Computed values

TiZrSi2 (Pmn21, no. 31) | r2SCAN | volume per atom 16.2 Å^3/atom
Sn8ZnPb7Te16 (Cm, no. 8) | HSEsol | volume per atom 32.3 Å^3/atom
thallium iridate (Fd-3m, no. 227) | r2SCAN | volume per atom 12.1 Å^3/atom
K2SrSnTe4 (I-42m) | r2SCAN+rVV10 | volume per atom 35.9 Å^3/atom
Pb3CaTe4 (Cmmm, no. 65) | r2SCAN+rVV10 | volume per atom 33.8 Å^3/atom
HfPtZn2 (Cmcm) | r2SCAN | volume per atom 16.1 Å^3/atom
Al60ZnSi15 (I4, no. 79), treated as non-magnetic | r2SCAN | volume per atom 15.6 Å^3/atom
Sn2FeHf4 (I4/mcm, no. 140) | r2SCAN | volume per atom 22.0 Å^3/atom